Calculated properties

gaseous Mo(acac)3⁺ (triplet, cation of: tris(acetylacetonato)molybdenum) was studied in r2SCAN-D4//ωB97X-D3(BJ) (remark: the singlet is spin-contaminated, so the true gap is probably about twice this), where its singlet–triplet electronic energy gap (ES − ET) equals 0.27 eV.

gaseous Mo(NCMe)2 (name: bis(acetonitrile)molybdenum) was studied in B2GP-PLYP-D3(BJ)//ωB97X-D3(BJ) (remark: the singlet is spin-contaminated, so the true gap is probably about twice this), where its singlet–triplet electronic energy gap (ES − ET) equals 0.26 eV.